Simulation summary

## OH-terminated amorphous SiO$_{2}$ (4.1 OH nm⁻²), reaction O-H* + Mo(C6H6)2 → O-Mo(C6H6)(C6H6·H)* at a full inhibitor layer of (dimethylamino)trimethylsilane (bound by SiMe3(NMe2) + H* → SiC3H9* + C2H7N; 2.8 per nm²), 1.45 nm² surface unit cell, gas-phase pressure of 10 Pa
transition-state theory on optB88-vdW//r2SCAN+rVV10 results
remark: not checked against measurements; a spectator ligand has slipped on or left its metal; one patch of a glass that a learned potential made; the slab has a lower form; with estimated vibrations
Arrhenius activation energy referenced to the adsorbed state at 250 °C: 3.25 eV
log10(k/s⁻¹) from the adsorbed state at 250 °C: -19.3
log10 of the rate constant of the reverse reaction in s⁻¹ at 250 °C: 2.3